{"compound": "WMo3Se4Te4", "space_group": "No. 156", "system": "I_Te defect (site 1 of 4), 1 of 12 replaced", "method": "optB88-vdW", "remark": "doubtful", "net spin moment of the cell [μB]": 0.000, "largest spin moment on one atom [μB]": 0.000}
{"compound": "PtNiSi2", "space_group": "Pmn21", "system": "(100) surface, 5.2 Å film", "method": "DFT (PBE)", "work function [eV]": 4.66}
{"compound": "HgGaAlTe4", "space_group": "C2", "method": "HSE06+D3(BJ)", "calculated band gap [eV]": 1.88}
{"compound": "FeCo3", "space_group": "P2/m", "method": "DFT (PBE)", "net moment [μB per atom]": 1.82}
{"compound": "WPt", "space_group": "No. 123", "system": "v_Pt (q = 0) defect, 32-atom supercell, W-rich conditions", "method": "LAK", "remark": "doubtful: it includes the strain energy of another functional's geometry", "defect formation energy [eV]": 2.26}
{"compound": "NbW3S3Se5", "space_group": "No. 6", "method": "DFT (LDA)", "density of states within about 0.4 eV of the Fermi level [states/eV per atom]": 0.246}
{"compound": "LiH2OBr", "space_group": "No. 63", "method": "WC", "calculated widest gap near the Fermi level [eV]": 4.571, "calculated gap between filled and empty levels [eV]": 4.571}
{"compound": "t-ZrO2 (100) surface", "system": "8.9-Å-thick slab", "observed": "ZrO2 (phase not stated): electron affinity = 2.07 eV", "method": "DFT (PBE)", "electron affinity [eV]": 1.92}